| compound | space group | system | method | remark | result | observed |
|---|---|---|---|---|---|---|
| beta-silicon tetrabromide | - | +1% (100) biaxial strain | DFT (LDA) | - | average electron effective mass 0.79 m_e | - |
| Sn2HfNbO6 | Fm-3m | - | MACE-MPA-0 (machine-learned potential) | - | volume per atom 14.0 Å³ per atom | - |
| Pb2HfTiO6 | P4/mmm | P = 9 GPa | optB86b-vdW | - | harmonic mean of the directional hole effective masses 0.423 m_e | - |
| CuWMoAl | F-43m | - | DFT (PBE) | without LO-TO splitting | highest Γ-point phonon frequency 283 cm-1 | - |
| InGaO3 | Pnma | lattice fixed to that of ScGaO3 | DFT (PBE) | - | calculated energy gap 1.93 eV | unstrained InGaO3 (β-Ga2O3 type, C2/m): band gap = 3.3 eV (approximate) |
| MnNi2 | P-3m1 | - | DFT (r2SCAN) | - | volume per atom 10.4 Å³ per atom | - |
| Li5Cr4MnO10 | R-3m | - | PBE+U | - | volume per atom 9.3 Å³ per atom | - |
| SrBaZr2O6 | P4/mmm | - | PBE0@PBE | - | calculated energy gap 5.81 eV | - |
| Ti2NbVO8 | Pmmm | - | DFT (PBE) | - | magnetic moment 0.14 Bohr magnetons per atom | - |
| CoGa | Pm-3m | on the lattice of CoFe | DFT (PBEsol) | - | average nearest-neighbor distance 2.367 Å; average Ga-site bond length (8 nearest neighbors) 2.367 Å | - |
| GaAlNP | R3m | at 5 GPa | PBE0 | - | calculated energy gap 0.94 eV | - |
| pyrite-type magnesium ditelluride | Pa-3 | -1.5% (111) biaxial strain | DFT (PBEsol) | without LO-TO splitting | highest Γ-point phonon frequency 240 cm-1 | - |
| tin selenide | - | atomically thin sheet, strained -2% along both in-plane axes | HSE06@PBE | - | ionization potential (IP) 4.08 eV | - |
| EuPdPtAs2 | P4/nmm | +3% biaxial strain in the (001) plane, other dimensions held | DFT (PBE) | doubtful | electronic density of states near the Fermi level (within about 0.2 eV) 1.009 states/eV per atom; spin polarisation near the Fermi level 52.82 % | - |
| CoFe | Pm-3m | - | DFT (PBEsol) | doubtful: the cells may differ in a second way, such as a distortion that only some of them made, so their differences needn't come from the stated change | magnetic moment 2.20 Bohr magnetons per atom | saturation moment per atom = 2.42 μB (ordered alloy) |
| Ta3Si3C5 | Cm | - | PET-OMat-S (machine-learned potential) | - | lowest zone-center optical phonon frequency (negative if imaginary) 98.31 cm-1 | - |